Formula, Space group, Method, Result
Sr2CaAl2P4, C2/m, r²SCAN, bulk elastic modulus 52 GPa
TlSrNpBr6, P-31c, HSE, computed smallest valence-to-conduction band separation at the same k-point 3.79 eV
Bi2Sr6AsN, P2_1/c, r²SCAN+rVV10, "Pugh's ductility index (B/G) 1.83; P-wave velocity V_P 3.61 km/s; transverse elastic wave velocity v_t 2.03 km/s; average sound speed v_avg 2.26 km/s; Debye temperature 209 K; κ_ph,min 0.41 W/m-K"
CoNa2F4, Pbam, HSE, largest magnitude of the magnetisation integrated over one Co-centred atomic sphere 2.64 μ_B
TcC3O3Cl, I-43m, r²SCAN+rVV10 shifted to the HSE06 gap, photon energy hν at the 10 per micron onset of direct absorption 4.36 eV; direct-transition absorption coefficient α(589 nm) 0.00 per μm; photovoltaic efficiency limit of a 0.5 μm film from direct optical transitions 0.0 %
C6H8N10O11, P-1, r²SCAN+rVV10, 2p orbital population per N atom (occupied states) 2.9; DOS-weighted average of E − E_VBM over occupied N 2p states -5.95 eV
Zr3Ru2Si4, C2/m, r²SCAN, ε_2 at 3 eV excluding the intraband (Drude) term 15; ε_2 at 5 eV excluding the intraband (Drude) term 11
Ga10NiSr3, Pmmm, r²SCAN, "Drude plasma frequency 3.90 eV; v_F,rms 5.65 ×10⁵ m/s; product of electrical resistivity ρ and carrier mean free path λ 19.6 ×10⁻¹⁶ Ω m²; minimum plasma frequency 2.47 eV; highest plasma frequency ω_p in any direction 4.45 eV; resistivity–mean free path product along the best axis 14.8 ×10⁻¹⁶ Ω m²"
AlTi2, Cmcm, r²SCAN, Ti 3d PDOS at E_F (states/eV/Ti atom) 0.75; Al 3p PDOS at E_F (states/eV/Al atom) 0.15
CaErO4B, Pnma, r²SCAN shifted to the HSE06 gap, a-axis refractive index at 589 nm 1.76; refractive index n_b at 589 nm 1.74; refractive index at 589 nm for light polarized along c 1.78
PbTiP2O8, C2/c, r²SCAN, average electron effective mass 4.20 m_0
PdBaP, P2_13, r²SCAN, formation energy per atom -1.11 eV atom⁻¹
Ag2Pd6Mg, P4_2/mnm, r²SCAN, density of electronic states at ε_F 0.68 per eV per atom
aluminium selenite, P6_3/m, r²SCAN, "Pugh's ductility index (B/G) 1.61; P-wave velocity V_P 4.50 km/s; transverse elastic wave velocity v_t 2.62 km/s; average sound speed v_avg 2.91 km/s; Debye temperature 366 K; κ_ph,min 0.97 W/m-K"
C7H15ClN2O, P2_1, r²SCAN+rVV10, electron effective mass for density of states calculations 4.4 m_0; effective density of states at the conduction band edge at room temperature 2.3e+20 cm^-3; splitting between the lowest and second-lowest conduction bands 0.00 eV; hole mass 6.4 m_0; density of states effective mass of holes 7.3 m_0; effective density of states in the valence band at room temperature 4.9e+20 cm^-3
W3Nb2, I4/mmm, r²SCAN, nearest-neighbour W–W distance 2.73 Å; nearest-neighbour bond length d(Nb–W) 2.78 Å